Rb2KTlI4 (P2/m), +1.2% [100] uniaxial strain | DFT-r2SCAN | longest Tl bond length in the first coordination shell 3.569 Å | mean lateral strain ε_lat -0.430 %